Computed values

| Formula | Symmetry | System | Theory | Distance between the Si-Si neighbours that the load stretches most (at 10% biaxial strain) [Å] | Distance between the Si-Si neighbours that the load stretches most (at 12% biaxial strain) [Å] | Distance between the Si-Si neighbours that the load stretches most (at 14% biaxial strain) [Å] | Distance between the Si-Si neighbours that the load stretches most (at 16% biaxial strain) [Å] | Distance between the Si-Si neighbours that the load stretches most (at 18% biaxial strain) [Å] | Distance between the Si-Si neighbours that the load stretches most (at 18.5% biaxial strain) [Å] |
|---|---|---|---|---|---|---|---|---|---|
| Si | #227 | isotropic in-plane tensile strain, (100) orientation, out-of-plane lattice spacing optimized | DFT-r2SCAN | 2.458 | 2.476 | 2.494 | 2.509 | 2.519 | 2.520 |